Calculated properties

We ran r2SCAN-D4//ωB97X-D3(BJ) on the gas-phase dissociation MoCl(OMe) → MoCl + OCH3 (remark: not checked against measurements) and found that its bond cleavage energy at 0 K is 3.46 eV.
We ran harmonic transition-state theory on RPBE//rev-vdW-DF2 on the reaction Ta(HCl)(NH)Cl* → Ta(NH)Cl* + HCl* on N-terminated ε-TaN(10-11) (remark: only an estimate, as no saddle converged; a reactant or product has no intact minimum) and found that its 200 °C forward rate constant, log10(k/s⁻¹) is 7.5, its 300 °C forward rate constant, log10(k/s⁻¹) is 8.5 and its 400 °C forward rate constant, log10(k/s⁻¹) is 9.1.
We ran RPBE + Boltzmann transport on orthorhombic Ti3B4 (Immm, orthorhombic) (remark: the same calculation in r2SCAN missed its lab check) and found that its electrical resistivity due to phonon scattering at 673 K, current along a is 25.6 μΩ·cm, its b-axis phonon-limited resistivity at 673 K is 52.2 μΩ·cm, its ρc(673 K), phonon-limited is 56.0 μΩ·cm and its direction-averaged phonon-limited resistivity at 673 K is 39.5 μΩ·cm.
When interstitial W in GaN (net spin 1 μB at charge +3 and 2 μB at charge +2, in a metastable form at charge +2) is calculated with DD-r2SCAN + one-dimensional multiphonon theory with HSE06 coupling (remark: from an extrapolated curve; near or past the s-wave limit, so it only shows fast capture; depends on where the coupling is taken; such values missed their lab check badly, and real capture can be far faster), the electron trapping cross-section at 300 K, direct multiphonon mechanism, trap charge +3 before capture is 8.8e-16 cm².
When a free-standing (011) film of 6 cation layers cut from monoclinic (P21/c) Hf0.5Zr0.5O2 (Hf and Zr in alternate planes, bare) is calculated with PBEsol on r2SCAN+rVV10 geometries (remark: not checked against measurements), the surface energy (mean of both faces) is 1.6 J/m², the energy measured from that of the bulk P21/c monoclinic structure is 607.6 meV per cation and the magnitude of the vacuum potential step across the slab is 0.00 eV.
When one cobalt atom on free-standing graphene with a six-atom hole (one ring) whose 6 rim atoms each carry one fluorine atom is calculated with rev-vdW-DF2 on r2SCAN+rVV10 geometries (remark: the same calculation in r2SCAN+rVV10 missed its lab check; a lower state that displaces an atom of the sheet isn't counted), the E_ads at the most favorable site, referenced to the isolated atom, positive for binding is 1.28 eV and the relative energy of the deepest site (zero: adatom on pristine sheet) is -0.50 eV.
When gaseous Zn(dmae)⁺ (singlet, cation of: (2-dimethylaminoethoxo)zinc) is calculated with ωB97X-D3(BJ) (remark: the ion is at best metastable), the energy of zero-point vibrations is 3.990 eV.
When the reaction [C4H9S]* + AlMe3 → Me* + [C4H9S]AlMe2 (AlMe3 = trimethylaluminium) at a full inhibitor layer of butanethiol (bound by BuSH → C4H9S* + ½ H2; 6.1 per nm²) on clean (111) surface of copper (1.48 nm² cell, gas at 10 Pa) is calculated with transition-state theory on r2SCAN+rVV10 (remark: not checked against measurements; a higher saddle may lie on the way; from a constrained structure, not a true saddle; with estimated vibrations), the kB T² d ln k/dT for the reaction from the adsorbed state at 250 °C is 2.61 eV, the log10 of the prefactor of the reaction from the adsorbed state in s⁻¹ at 250 °C is 11.4, the log10(k/s⁻¹) from the adsorbed state at 250 °C is -13.8 and the log10 of the reaction probability at 250 °C is -27.8.
We ran r2SCAN + T-matrix and Boltzmann transport on Sn incorporated on the Zn sublattice in ZnSe (charge +2, no free-carrier scattering, 1e20 defects/cm³) (remark: this method missed its lab check on dopants that give free carriers; the defect's scattering is probably a little low; the change in the bonds probably reaches beyond the atoms calculated) and found that its drop in κ_lat at T = 300 K is 20 % and its 1/κ_defective − 1/κ_pristine at 300 K is 14 m K/kW.
When the Al–Al solute pair (both atoms on Ir lattice sites) in cubic Ir (Fm-3m, cubic) (108-site supercell) is calculated with r2SCAN (remark: this method missed its lab check on indium's pairs in Cu and Ag), the binding energy (most stable structure identified, positive for attraction and negative for repulsion) is -0.063 eV.
We ran ωB97X-D3(BJ) on gaseous Pt(OAc)2⁺ (doublet, cation of: bis(acetato)platinum) and found that its energy of zero-point vibrations is 2.829 eV.
We ran PBEsol + Boltzmann transport on bcc W(110) with 7.9 F atoms per nm², deposited at random and annealed (mean of 2 samples, 114 Å² surface cell) (remark: the same calculation in r2SCAN missed its lab check) and found that its fraction of drift momentum lost in surface scattering, 1 - p (0 if specular) is 0.532, its ⟨Δρ·d⟩ per surface, average over current directions, thick film is 7.14 μΩ cm nm, its (ρ − ρ_bulk)·d per surface of a thick film, current parallel to [001] is 7.69 μΩ cm nm and its (ρ − ρ_bulk)·d per surface of a thick film, current parallel to [1-10] is 6.58 μΩ cm nm.
We ran RPBE on Al substituting for Si at the (113) twin boundary in C54 TiSi2 (one solute atom per 0.72 nm², with a the shortest axis and c the longest) (remark: not checked against measurements) and found that its minimum segregation energy over all sites, relative to a substitutional site in bulk TiSi2 (negative if bound) is -0.64 eV.
We ran HSE06+rVV10 on r2SCAN+rVV10 geometries on one Au adatom on freestanding intact graphene with the in-plane lattice expanded by 6% biaxially (remark: the same calculation in r2SCAN+rVV10 missed its lab check) and found that its E_ads at the most favorable site, referenced to the isolated atom, positive for binding is 0.44 eV and its penetration transition-state energy vs. free atom is 7.21 eV.
When interstitial Pd in 2H-MoS2 (P6_3/mmc, hexagonal) is calculated with DD-RSH-CAM (remark: a lower state may be missing; a further charge may be stable; this method missed its lab check), the only thermodynamically stable charge state is 0.00 e.
When a coherent epitaxial Zn film on Nb(100) is calculated with rev-vdW-DF2 (remark: the same calculation in r2SCAN+rVV10 missed its lab check on wetting), the ΔE per atom for adding monolayer 1 from unstrained bulk metal (< 0 for wetting) is -0.80 eV, the layer 2 addition energy per atom, relative to the equilibrium bulk metal is -0.04 eV, the layer 3 addition energy per atom, relative to the equilibrium bulk metal is -0.02 eV, the change in surface energy on adding the first monolayer, relative to the bulk metal is -1.19 J/m², the mean adatom binding energy in the first ML, gas-phase atom reference (positive = bound) is 1.91 eV and the energy per atom for the first ML to go subsurface, under the outermost substrate layer is 1.25 eV.
When Tc on In's site in bixbyite In2O3 (Ia-3) (in its lowest form at each charge) is calculated with HSE06 (remark: the supercell may bias an open shell's anisotropy; not checked against measurements), the min. slope of formation energy vs. (001) biaxial tensile strain across orientational variants of the defect, q = +3, EF = VBM is -36 meV/%, the upper bound over defect orientations of the formation energy change per unit tensile biaxial strain in the (001) plane, charge +3, Fermi level at VBM is 0 meV/%, the dE_f/dε for uniaxial stress ∥ [110] (ε > 0 in tension, q = +3, EF = E_VBM, min. over orientations) is -21 meV/% and the max. dE_f/dε over orientations (uniaxial stress ∥ [110], tensile ε > 0, q = +3, EF = E_VBM) is 0 meV/%.
We ran PBEsol + Landauer transport on the sigma-3 asymmetric tilt grain boundary (331)/(5 5 11) with tilt axis [1-10] in fcc Al (remark: the same calculation in r2SCAN missed its lab check) and found that its RA product is 0.208 fΩ m², its ⟨R⟩ for electrons impinging from the (331) grain is 22.3 %, its ⟨R⟩ for electrons impinging from the (5 5 11) grain is 24.7 % and its G/A (Landauer) is 1.129 ×10¹⁵ S/m².
We ran LAK on r2SCAN geometries on SiC (polytype 4H, P63mc) with 7.6×10²⁰ cm⁻³ of As impurities at 1.56% occupancy of the C sublattice (periodic array of neutral dopants, site beside 4 Si (hexagonal), at the undoped r2SCAN lattice, site symmetry 3m, no spin-orbit coupling) (remark: the same calculation in HSE06 missed its lab check; another form is close in energy, and other methods may prefer it) and found that its calculated Eg(doped) − Eg(undoped), taken between host-like band edges is -0.136 eV.
When O vacancy with 2 added F atoms near the amorphous SiO2/amorphous InGaZnO4 interface (1.3 Å into the amorphous InGaZnO4 from interface 1) is calculated with HSE06 (remark: one site in one model; a lower structure may be missing; not checked against measurements), the BE (positive if bound) vs. 2 separate interstitial F 5.1 Å into a-InGaZnO4, EF set at the a-InGaZnO4 VBM is -3.73 eV, the dissociation energy into 2 separate interstitial F atoms 5.1 Å into amorphous InGaZnO4 (positive if bound), Fermi level at midgap in amorphous InGaZnO4 is 1.52 eV and the Eb (positive = bound) vs. 2 isolated interstitial F atoms 5.1 Å into a-InGaZnO4, EF at the CBM of a-InGaZnO4 is 2.33 eV.
When an O atom (bonded to 3 In and 1 Zn; 2.72 Å from the defect) at an O vacancy holding one H (charge +1; as H on metal; the missing O was bonded to 3 In and 1 Ga; nearest metals Ga at 1.7 Å, In at 2.3 Å, In at 2.6 Å, In at 2.7 Å and In at 3.3 Å) in amorphous In-Ga-Zn oxide (In:Ga:Zn = 3:1:1) is calculated with r2SCAN (remark: such values missed their lab check; a learned potential made the glass), the nuclear quadrupole coupling constant C_Q of ¹⁷O is -3.65 MHz and the asymmetry ηQ of the quadrupole coupling tensor is 0.89.
When lone lithium adatom on suspended monolayer graphene with a carbon monovacancy (where it lands, in a periodic sheet of 71 atoms) is calculated with r2SCAN+rVV10, the electron work function at the surface on the atom's side is 3.69 eV.
We ran r2SCAN + a Boltzmann size-effect model on orthorhombic Ga (Cmcm, orthorhombic) ((100) top surface, current in that plane and perpendicular to [001], single crystal with fully diffuse surfaces) (remark: the lattice has imaginary phonons at 295 K in one or more functionals) and found that its ρ_film (5 nm, 295 K) is 15.5 μΩ·cm, its ρ_film (10 nm, 295 K) is 12.7 μΩ·cm and its ρ_film (20 nm, 295 K) is 11.4 μΩ·cm.
When Cu diffusing by the vacancy mechanism in cubic ZrN (Fm-3m, cubic) (on N's site, paired with a vacancy of N) is calculated with r2SCAN (remark: not checked against measurements; activation energies built on it missed their lab check), the migration barrier in all three dimensions is 3.12 eV and the E_saddle,max (solute hops) − E_min (solute–vacancy pair) is 3.01 eV.